DFT results

At the PBEsol level, ReFeS₄ (space group P2/m) shows a mass density of 7.133 g/cc, an average nearest-neighbor distance of 2.237 Å, a lattice parameter a of 4.716 Å, a b lattice parameter of 3.270 Å, a c-axis lattice parameter of 5.591 Å and a β (conventional cell) of 90.88 deg.
According to PBE, Ti₂CsP₂ (space group I4/mmm) has a mass density of 3.604 g/cc, an average nearest-neighbor distance of 2.740 Å, a lattice parameter a of 4.246 Å and a mean distance d_avg of the 4 nearest atoms from the Ti site of 2.450 Å.
According to PBE, BeHg2Zn2O5 (space group C2/m) has a mass density of 7.923 g/cc, an average nearest-neighbor distance of 1.926 Å, a lattice parameter a of 10.84 Å, a b lattice parameter of 4.057 Å, a c-axis lattice parameter of 7.214 Å and a β (conventional cell) of 124.8 deg.
According to PBEsol, Ga₂NSb (space group P3m1) has a mass density of 6.351 g/cc, an average nearest-neighbor distance of 2.272 Å, a lattice parameter a of 3.146 Å, a c-axis lattice parameter of 16.79 Å and a mean distance d_avg of the 4 nearest atoms from the Sb site of 3.057 Å.
According to PBE, NbRuSr₂O₆ (space group P4/mmm) has a mass density of 5.957 g/cc, an average nearest-neighbor distance of 2.137 Å, a lattice parameter a of 4.033 Å, a c-axis lattice parameter of 7.973 Å and a mean distance d_avg of the 12 nearest atoms from the Sr site of 2.846 Å.
According to PBEsol, Ni₂PtPd (space group R-3m) has a mass density of 13.52 g/cc, an average nearest-neighbor distance of 2.591 Å, a lattice parameter a of 2.668 Å, a c-axis lattice parameter of 25.05 Å and a mean distance d_avg of the 12 nearest atoms from the Pd site of 2.627 Å.
According to PBE, NiCoSi₂Sb₂ (space group R3m) has a mass density of 6.681 g/cc, an average nearest-neighbor distance of 2.486 Å, a lattice parameter a of 4.268 Å, a c-axis lattice parameter of 19.72 Å and a mean distance d_avg of the 10 nearest atoms from the Sb site of 2.804 Å.
At the PBEsol level, HgSrBaAs₂ (space group P3m1) shows a mass density of 6.375 g/cc, an average nearest-neighbor distance of 2.987 Å, a lattice parameter a of 4.608 Å, a c-axis lattice parameter of 8.151 Å and a mean distance d_avg of the 3 nearest atoms from the Hg site of 2.745 Å.
In experiments on VO (Fm-3m), the density is 5.6 g/cm³ and a = 4.12 Å (B1). At the LDA level, rock-salt vanadium(II) oxide shows a mass density of 6.492 g/cc, an average nearest-neighbor distance of 2.046 Å, a lattice parameter a of 4.091 Å and a mean distance d_avg of the 6 nearest atoms from the O site of 2.046 Å.
According to PBEsol, ordered CdS₀.₅Se₀.₅ (space group R-3m) has a mass density of 6.613 g/cc, an average nearest-neighbor distance of 2.745 Å, a lattice parameter a of 3.903 Å, a c-axis lattice parameter of 19.17 Å and a mean distance d_avg of the 6 nearest atoms from the Cd site of 2.763 Å.
According to PBEsol, ordered InGa₀.₅Al₀.₅S₃ (space group P-6m2) has a mass density of 4.170 g/cc, an average nearest-neighbor distance of 2.429 Å, a lattice parameter a of 3.949 Å, a c-axis lattice parameter of 15.29 Å and a mean first-shell distance ⟨R⟩ for the S site of 2.466 Å.
At the r2SCAN level, LaCN (space group C2/m) shows a mass density of 5.313 g/cc, an average nearest-neighbor distance of 1.750 Å, a lattice parameter a of 6.900 Å, a b lattice parameter of 4.082 Å, a c-axis lattice parameter of 7.363 Å and a β (conventional cell) of 96.19 deg.